Computed values

crystal, symmetry, system, method, E_vac − E_CBM [eV]
NiRb2Cl5, #107, "(100) slab, slab thickness = 14.1 Å", vdW-DF2, 6.11
SnPtSe, -, "(100) slab, ≈9 Å thick, Sn → Si substitution at the outermost Sn sites", r²SCAN, 4.78